Cd2ZnS2Te in P3m1 by HSE03+SOC (remark: doubtful: the gap is so narrow that the bands may be crossed or inverted) => calculated band gap E$_g$ 0.06 eV
SnZnS$_2$ in Cm, No. 8, sheet, 2 layers by MS-PBEl => calculated band gap E$_g$ 1.90 eV
SrAg$_2$Al$_2$ in I4/mmm, No. 139 by DFT (PBEsol) => calculated band gap E$_g$ 0.00 eV
(100) CeNi$_2$Si$_2$ surface in I4/mmm, No. 139, 4.0 Å film by DFT (PBEsol) => calculated band gap E$_g$ 0.00 eV [experiment: bulk CeNi2Si2 (I4/mmm): band gap = 0 eV (a metal, no gap)]
U$_2$PN$_2$ in P-3m1, No. 164 by HSE06 hybrid DFT => calculated band gap E$_g$ 0.00 eV
ScGaAl, (001) film, about 8 Å thick (on the ordered crystal's own axes), with In for the outermost Ga by mBEEF => calculated band gap E$_g$ 0.00 eV
Mg$_2$Ir$_2$Si in P4/mbm, No. 127 by r2SCAN+SOC => calculated band gap E$_g$ 0.00 eV
(010) La$_6$PSb$_5$ surface in C2/m, No. 12, 20.3 Å film by HSE06 hybrid DFT => calculated band gap E$_g$ 0.00 eV
(10-10) SrNiSi$_2$ surface in R-3m, No. 166, 5.6 Å film by TM => calculated band gap E$_g$ 0.00 eV
NiPdIr4Si4 in C2/m by HISS => calculated band gap E$_g$ 0.00 eV
K$_2$MoO$_2$S$_2$ in C2/c, No. 15 by HSE06 hybrid DFT => calculated band gap E$_g$ 3.09 eV
WCr$_3$, (110) film, about 8 Å thick by DFT-LDA => calculated band gap E$_g$ 0.00 eV